With r2SCAN, we obtain for Ta2CoAl3 in R-3m (+0.5% uniaxial strain along [11-20]) an average transverse strain of -0.112 %.

Calculations on Pb3Sn3S2Se4 in P-3m1 (+0.75% uniaxial strain along [1-100]) with r2SCAN yield an average transverse strain of -0.231 %.